First-principles data

Compound & Symmetry & Case & Method & Remark & Result \\
\hline
clean InN(11-20) & - & reaction GaCl3(g) → GaCl2* + Cl* (dissociative adsorption; GaCl2 goes to the In atom and Cl to the N atom) at two bonded surface atoms (bare In and bare N), 1.40 nm² cell & RPBE//r2SCAN+rVV10 & not checked against measurements; other bonds change too & ΔE_rxn from the separated reactants to the product -0.43 eV \\
Ti(CH₃)/Al₃Ti(110) (Al termination, Al(CH₃) precoverage 5.7 nm⁻²) & - & A = 1.4 nm² & optB88-vdW//rev-vdW-DF2 & the same calculation in rev-vdW-DF2 missed its lab check on clean surfaces; the layer has a lower arrangement that the search missed; the search may have missed a lower arrangement of the layer & formation energy relative to Ti(s), CH₄(g) and H₂(g) 0.13 eV; ΔE_ads relative to the clean surface (positive = weaker adsorption) -0.57 eV \\
α-cristobalite SiO₂(101) slab bearing 4.9 single silanols (≡Si-OH) per square nanometer of surface & - & gain peak (mostly the symmetric C-H stretch of CH3 bonded to N) in the infrared difference spectrum (after less before, reacting groups only, field normal to the surface, 20 cm-1 line width) of the step Hf-O-H* + SiH(NMe2)3 → Hf-O-SiH(NMe2)2* + HNMe2 (earlier: HfCl4 binds at O-H and loses Cl as HCl, then H2O replaces the grafted group's Cl with OH, releasing HCl (three times)), simulation cell of 1.6 nm² & r2SCAN+rVV10 & such values missed their lab check in r2SCAN+rVV10; the product may have lower forms & vibrational frequency in the harmonic approximation 2981 1/cm \\
transition state in the aqueous oxidation of the Si-Ge bond of Si(OH)3-GeH3 (a cluster model of SiGe) by ClO⁻ & - & 3 further explicit waters, etchant at 1 mol/L, one-step oxidation; at this point: Si-O forms, Ge-O forms, Si-Ge breaks and O-Cl breaks & ωB97M-V/SMD//B3LYP-D4 & - & Wiberg bond index (WBI) for the Si-Ge bond to the departing group 0.85; intrinsic atomic orbital (IAO) charge on the Si center 1.56 e; IAO-derived partial atomic charge on the Ge being displaced 0.10 e; Wiberg bond index of the forming Si–O bond 0.23 \\
the reaction N2H4* → 2 NH2* on Ir(211) precovered with 1.6 (Cp) per nm² & - & 1.82 nm² cell & harmonic transition-state theory on r2SCAN+rVV10//rev-vdW-DF2 & the same calculation in rev-vdW-DF2 missed its lab check on clean surfaces' barriers & log10(kf/s⁻¹) at 200 °C 11.3; log10(kf/s⁻¹) at 300 °C 11.7; log10(kf/s⁻¹) at 400 °C 12.0; log10 of the reverse reaction rate per site in s⁻¹ at unit coverages and 300 °C -12.0 \\
non-crystalline In-Zn oxide of metal composition In:Zn = 2:1 & - & O atom (bonded to 1 In and 3 Zn; 3.47 Å from the defect) at interstitial H (charge -1; as a hydroxyl; nearest metals Zn at 2.5 Å, In at 2.5 Å, Zn at 2.5 Å, In at 2.9 Å and Zn at 3.1 Å) & HSE06 on r2SCAN geometries & such values missed their lab check; a learned potential made the glass; it may ionize in a larger cell; metals trap two of the electrons, and in HSE06 such forms are almost never as stable as charge +1 & ¹⁷O quadrupolar coupling constant C_Q -1.89 MHz \\
pristine Pt(111) & - & F atom (bonded to Pt of the surface; F-surface Pt 1.95 Å) of reacted ClF3 (split into ClF (on Pt) and 2 × F (on Pt)), surface coverage 0.94 nm⁻² & RPBE ΔSCF on r2SCAN+rVV10 geometries & its lab check passed, but had no case like this; other products may be lower & BE(F 1s) relative to the Fermi edge with single-line experimental calibration 681.45 eV \\
Si₂CN₄ & No. 41 & Al interstitial & r2SCAN with HSE06 band edges & a lower state may be missing; a charge may not be stable; an unsure finite-size correction; the carriers may be the host's own; the host's gap may be too narrow & (4−/3−) charge transition level below the CBM 0.09 eV \\
amorphous Ga-Zn oxide (Ga:Zn = 2:1) & - & Ga atom (neighbours O at 1.81, 1.84 and 1.91 Å; H at 1.54 Å; nearest metal Zn at 3.03 Å; 1.54 Å from the defect) at an O vacancy holding one H (charge +1; as H on metal; the missing O was bonded to 2 Ga and 1 Zn; nearest metals Ga at 2.1 Å, Zn at 2.4 Å, Ga at 2.5 Å, Ga at 2.6 Å and Zn at 3.2 Å) & DFT-r2SCAN & not checked against measurements; a learned potential made the glass; without the cell's charged background, about 0.2 eV higher per unit of positive charge; with the core hole its sign may differ & initial-state chemical shift of the Ga 1s binding energy from its mean in the defect-free film 0.17 eV; initial-state chemical shift of the Ga 1s XPS binding energy from the same atom's defect-free value -0.16 eV \\
a-InGaZnO (In:Ga:Zn = 1:4:1) & - & O atom (bonded to 1 In, 1 Ga and 1 Zn; 3.62 Å from the defect) at an O vacancy (charge 0; the missing O was bonded to 1 In, 1 Ga and 1 Zn; nearest metals Ga at 1.5 Å, In at 1.8 Å, Zn at 2.5 Å, Ga at 3.3 Å and Ga at 3.5 Å) & DFT-r2SCAN & such values missed their lab check; a learned potential made the glass & ¹⁷O quadrupolar coupling constant C_Q -4.53 MHz; electric field gradient asymmetry parameter 0.87 \\
amorphous Al₂O₃ with 7.2 OH groups/nm² & - & O atom (bonded to C and Si; accepting an H bond from N, accepting an H bond from O) of intact adsorbed (3-aminopropyl)triethoxysilane, surface coverage 0.45 nm⁻² & r2SCAN+rVV10 & one small patch, and a learned potential made the glass; the surface is metastable, as it has a lower form & r(O-C) 1.45 Å; r(O-Si) 1.66 Å; r(H···A) as hydrogen-bond acceptor from O–H 1.94 Å; r(H···A) as hydrogen-bond acceptor from N–H 2.07 Å; height z (z = 0 at the top heavy atom of the adsorbate-free surface) 1.3 Å \\
(Mg, Zr) co-doped layered hexagonal AlN with 16.7% Mg and 16.7% Zr on the cation sites, layers held flat & - & Al₃₂Mg₈Zr₈N₄₈ SQS supercell, one configuration, coherent with wurtzite (0001) at -2% biaxial strain & DFT-r2SCAN & not checked against measurements & cell parameter a 3.182 Å; lattice constant c 4.694 Å \\